OH-terminated anatase TiO₂(001) (4.7 terminal OH nm⁻²), Ga atom (bonded to 3 C, and to O of the surface) of intact adsorbed GaMe3, θ = 0.78 nm⁻²
functional: PBEsol ΔSCF on r2SCAN+rVV10 geometries
remark: its lab check passed, but had no case like this; the real surface's full reconstruction is left out; its calibration, in a metal, may not carry over
Ga 2p3/2 core-level binding energy (CLBE, from the surface's pre-adsorption vacuum level, aligned to one measured peak): 1121.42 eV